Calculations on a vacancy of B next to interstitial H in BN (space group F-43m) (charge 0, spin 1, about C3v symmetry, nucleus: B with 4 N at 1.56 Å, 2.89 Å from the atom with the most spin, mean of 3 alike) with r2SCAN on HSE06 geometries (remark: in a test radical the isotropic part was over 25% off the all-electron value) yield a ¹¹B isotropic HFCC of -1.56 MHz and an axial part b of the boron-11 hyperfine tensor (where A∥ = a + 2b) of 0.36 MHz.